ωB97X-D3(BJ) run on Co(CH2CHCH2)(CO)3 + TiCl4 → CoCl(CO)3 + Ti(CH2CHCH2)Cl3 TS (ligand exchange, gas phase), triplet pathway, step 2 of 2 finished: Co–C distance (bond broken in the reaction) = 2.53 Å, Co-C Mayer bond order (bond broken by the reaction) = 0.45, Ti–Cl distance (bond broken in the reaction) = 2.39 Å, Ti-Cl Mayer bond order (bond broken by the reaction) = 0.71, Co–Cl separation for the bond created by the reaction = 2.41 Å, cobalt-chlorine bond order from Mayer analysis for the bond that the reaction forms = 0.44